[DFT (r2SCAN)] Ru1 S6 Ti3 in R-3, #148: single-crystal elastic constant C11 = 174 GPa, single-crystal elastic constant C12 = 49.3 GPa, single-crystal elastic constant C13 = 60.2 GPa, single-crystal elastic constant C33 = 166 GPa, single-crystal elastic constant C44 = 79.3 GPa, single-crystal elastic constant C14 = -2.5 GPa